Calculated properties

amorphous In-Ga-Zn-O (In:Ga:Zn = 1:1:2), Zn atom (bonded to 4 O; 3.56 Å from the defect) at an O vacancy holding two H (charge +2; as one H on metal and a hydroxyl; the missing O was bonded to 1 In, 1 Ga and 2 Zn; nearest metals Zn at 2.0 Å, Zn at 2.0 Å, In at 2.2 Å, Ga at 2.4 Å and Zn at 3.4 Å)
functional: DFT-r2SCAN
remark: not checked against measurements; a learned potential made the glass; without the cell's charged background, about 0.2 eV higher per unit of positive charge; with the core hole its sign may differ
initial-state Zn 1s core-level binding energy shift relative to the Zn average in the defect-free film: -0.12 eV
Zn 1s BE shift (initial state only, same atom, defective minus pristine): 0.04 eV

amorphous In-Ga-Zn-O (In:Ga:Zn = 1:3:6), Zn atom (bonded to 5 O; 3.71 Å from the defect) at an O vacancy with one H 2.9 Å away (charge -1; as H on metal; the missing O was bonded to 1 Ga and 2 Zn; the metals nearest to the vacant site are Ga at 1.5 Å, Zn at 1.7 Å, Zn at 1.8 Å, Zn at 2.7 Å and Ga at 3.3 Å)
functional: DFT-r2SCAN
remark: not checked against measurements; a learned potential made the glass; metals trap two of the electrons, and in HSE06 such forms are almost never as stable as charge +1; without the cell's charged background, about 0.2 eV higher per unit of positive charge; with the core hole its sign may differ
initial-state Zn 1s core-level binding energy shift relative to the Zn average in the defect-free film: -0.28 eV
Zn 1s BE shift (initial state only, same atom, defective minus pristine): 0.01 eV

amorphous In-Ga-Zn-O (In:Ga:Zn = 1:1:4), Zn atom (bonded to 4 O; 3.82 Å from the defect) at an O vacancy holding one H (charge +1; as H on metal; the missing O was bonded to 1 In, 1 Ga and 2 Zn; nearest metals Ga at 1.8 Å, Zn at 2.0 Å, In at 2.5 Å, Zn at 2.6 Å and Ga at 3.2 Å)
functional: DFT-r2SCAN
remark: not checked against measurements; a learned potential made the glass; without the cell's charged background, about 0.2 eV higher per unit of positive charge; with the core hole its sign may differ
initial-state Zn 1s core-level binding energy shift relative to the Zn average in the defect-free film: 0.00 eV
Zn 1s BE shift (initial state only, same atom, defective minus pristine): -0.03 eV

amorphous In-Zn oxide (In:Zn = 1:2), Zn atom (bonded to 4 O; 3.02 Å from the defect) at an O vacancy (charge +2; the missing O was bonded to 1 In and 3 Zn; nearest metals Zn at 2.5 Å, In at 2.8 Å, Zn at 2.9 Å, Zn at 3.0 Å and Zn at 3.1 Å)
functional: DFT-r2SCAN
remark: not checked against measurements; a learned potential made the glass; without the cell's charged background, about 0.2 eV higher per unit of positive charge; with the core hole its sign may differ
initial-state Zn 1s core-level binding energy shift relative to the Zn average in the defect-free film: -0.05 eV
Zn 1s BE shift (initial state only, same atom, defective minus pristine): 0.17 eV

amorphous Ga-Zn oxide (Ga:Zn = 1:2), Zn atom (bonded to 4 O; 3.89 Å from the defect) at an O vacancy holding one H (charge +1; as H on metal; the missing O was bonded to 1 Ga and 3 Zn; nearest metals Ga at 1.7 Å, Zn at 2.2 Å, Zn at 2.3 Å, Zn at 2.6 Å and Zn at 3.4 Å)
functional: DFT-r2SCAN
remark: not checked against measurements; a learned potential made the glass; without the cell's charged background, about 0.2 eV higher per unit of positive charge; with the core hole its sign may differ
initial-state Zn 1s core-level binding energy shift relative to the Zn average in the defect-free film: 0.18 eV
Zn 1s BE shift (initial state only, same atom, defective minus pristine): 0.08 eV

non-crystalline Ga-Zn oxide of metal composition Ga:Zn = 2:1, Zn atom (bonded to 4 O; 3.81 Å from the defect) (the lower in shift of 2 such) at an O vacancy (charge 0; the missing O was bonded to 2 Ga and 1 Zn; nearest metals Ga at 1.4 Å, Ga at 1.7 Å, Zn at 2.1 Å, Ga at 3.5 Å and Ga at 3.8 Å)
functional: DFT-r2SCAN
remark: not checked against measurements; a learned potential made the glass; with the core hole its sign may differ
initial-state Zn 1s core-level binding energy shift relative to the Zn average in the defect-free film: -0.12 eV
Zn 1s BE shift (initial state only, same atom, defective minus pristine): 0.04 eV

amorphous In-Zn oxide (In:Zn = 1:5), Zn atom (bonded to 4 O; 3.19 Å from the defect) at an O vacancy holding one H (charge -1; as H on metal; the missing O was bonded to 2 In and 2 Zn; nearest metals Zn at 1.8 Å, In at 2.3 Å, In at 2.4 Å, Zn at 2.7 Å and Zn at 3.6 Å)
functional: DFT-r2SCAN
remark: not checked against measurements; a learned potential made the glass; it may ionize in a larger cell; metals trap two of the electrons, and in HSE06 such forms are almost never as stable as charge +1; without the cell's charged background, about 0.2 eV higher per unit of positive charge; with the core hole its sign may differ
initial-state Zn 1s core-level binding energy shift relative to the Zn average in the defect-free film: 0.24 eV
Zn 1s BE shift (initial state only, same atom, defective minus pristine): 0.01 eV

non-crystalline Ga-Zn oxide of metal composition Ga:Zn = 5:1, Zn atom (neighbours O at 1.92, 1.95, 1.98 and 2.04 Å; nearest metal Ga at 2.90 Å), quenched, defect-free, sample ID 7
functional: DFT-r2SCAN
remark: not checked against measurements; a learned potential made the glass
initial-state Zn 1s core-level binding energy shift relative to the Zn average in the defect-free film: 0.20 eV

amorphous In-Ga-Zn-O (In:Ga:Zn = 1:4:1), Zn atom (bonded to 5 O; 3.09 Å from the defect) at an O vacancy (charge 0; the missing O was bonded to 2 Ga; nearest metals Ga at 1.7 Å, Ga at 1.7 Å, Zn at 2.7 Å, Ga at 2.9 Å and Zn at 3.1 Å)
functional: DFT-r2SCAN
remark: not checked against measurements; a learned potential made the glass; with the core hole its sign may differ
initial-state Zn 1s core-level binding energy shift relative to the Zn average in the defect-free film: -0.36 eV
Zn 1s BE shift (initial state only, same atom, defective minus pristine): 0.19 eV

amorphous In-Ga-Zn-O (In:Ga:Zn = 5:1:3), Zn atom (bonded to 5 O; 3.77 Å from the defect) at an O vacancy with one H 3.7 Å away (charge +1; as H on metal; the missing O was bonded to 3 In and 1 Zn; the metals nearest to the vacant site are Zn at 1.6 Å, In at 2.1 Å, In at 2.6 Å, Zn at 3.0 Å and In at 3.0 Å)
functional: DFT-r2SCAN
remark: not checked against measurements; a learned potential made the glass; without the cell's charged background, about 0.2 eV higher per unit of positive charge; with the core hole its sign may differ
initial-state Zn 1s core-level binding energy shift relative to the Zn average in the defect-free film: -0.44 eV
Zn 1s BE shift (initial state only, same atom, defective minus pristine): -0.13 eV

non-crystalline Ga-Zn oxide of metal composition Ga:Zn = 1:1, Zn atom (bonded to 4 O; 3.03 Å from the defect) at an O vacancy (charge 0; the missing O was bonded to 4 Zn; nearest metals Zn at 1.8 Å, Zn at 1.8 Å, Zn at 1.9 Å, Zn at 3.0 Å and Ga at 3.3 Å)
functional: DFT-r2SCAN
remark: not checked against measurements; a learned potential made the glass; with the core hole its sign may differ
initial-state Zn 1s core-level binding energy shift relative to the Zn average in the defect-free film: 0.44 eV
Zn 1s BE shift (initial state only, same atom, defective minus pristine): 0.23 eV

non-crystalline In-Zn oxide of metal composition In:Zn = 1:1, Zn atom (bonded to 4 O; 3.29 Å from the defect) at an O vacancy (charge 0; the missing O was bonded to 3 In; nearest metals In at 2.0 Å, In at 2.3 Å, In at 2.6 Å, Zn at 3.2 Å and Zn at 3.3 Å)
functional: DFT-r2SCAN
remark: not checked against measurements; a learned potential made the glass; it may ionize in a larger cell; with the core hole its sign may differ
initial-state Zn 1s core-level binding energy shift relative to the Zn average in the defect-free film: 0.24 eV
Zn 1s BE shift (initial state only, same atom, defective minus pristine): 0.24 eV

non-crystalline In-Zn oxide of metal composition In:Zn = 1:3, Zn atom (with a share of the trapped electrons; neighbours O at 1.98, 2.05 and 2.10 Å; nearest metal Zn at 2.45 Å; 4.29 Å from the defect) at interstitial H (charge -1; as a hydroxyl; nearest metals Zn at 2.4 Å, Zn at 2.4 Å, Zn at 2.7 Å, Zn at 2.8 Å and Zn at 2.9 Å)
functional: DFT-r2SCAN
remark: not checked against measurements; a learned potential made the glass; it may ionize in a larger cell; metals trap two of the electrons, and in HSE06 such forms are almost never as stable as charge +1; includes a lasting rearrangement of the glass; without the cell's charged background, about 0.2 eV higher per unit of positive charge; with the core hole its sign may differ
initial-state Zn 1s core-level binding energy shift relative to the Zn average in the defect-free film: 0.88 eV
Zn 1s BE shift (initial state only, same atom, defective minus pristine): 0.35 eV

amorphous In-Ga-Zn-O (In:Ga:Zn = 3:2:1), Zn atom (bonded to 4 O; 2.57 Å from the defect) at interstitial H (charge -1; as a hydroxyl; nearest metals Ga at 2.3 Å, Ga at 2.6 Å, Zn at 2.6 Å, Ga at 2.7 Å and In at 2.9 Å)
functional: DFT-r2SCAN
remark: not checked against measurements; a learned potential made the glass; it may ionize in a larger cell; metals trap two of the electrons, and in HSE06 such forms are almost never as stable as charge +1; without the cell's charged background, about 0.2 eV higher per unit of positive charge; with the core hole its sign may differ
initial-state Zn 1s core-level binding energy shift relative to the Zn average in the defect-free film: 0.42 eV
Zn 1s BE shift (initial state only, same atom, defective minus pristine): 0.41 eV

amorphous In-Ga-Zn-O (In:Ga:Zn = 2:3:1), Zn atom (bonded to 4 O; 3.60 Å from the defect) at an O vacancy (charge 0; the missing O was bonded to 3 In; nearest metals In at 1.8 Å, In at 2.0 Å, In at 2.5 Å, Zn at 3.4 Å and Ga at 3.5 Å)
functional: DFT-r2SCAN
remark: not checked against measurements; a learned potential made the glass; with the core hole its sign may differ
initial-state Zn 1s core-level binding energy shift relative to the Zn average in the defect-free film: 0.07 eV
Zn 1s BE shift (initial state only, same atom, defective minus pristine): 0.04 eV

amorphous In-Ga-Zn-O (In:Ga:Zn = 2:1:3), Zn atom (bonded to 5 O; 2.55 Å from the defect) at interstitial H (charge -1; as H on metal; nearest metals In at 1.9 Å, In at 2.5 Å, In at 2.5 Å, Zn at 2.5 Å and Ga at 2.7 Å)
functional: DFT-r2SCAN
remark: not checked against measurements; a learned potential made the glass; usually not the lowest form at this charge; without the cell's charged background, about 0.2 eV higher per unit of positive charge; with the core hole its sign may differ
initial-state Zn 1s core-level binding energy shift relative to the Zn average in the defect-free film: 0.57 eV
Zn 1s BE shift (initial state only, same atom, defective minus pristine): -0.16 eV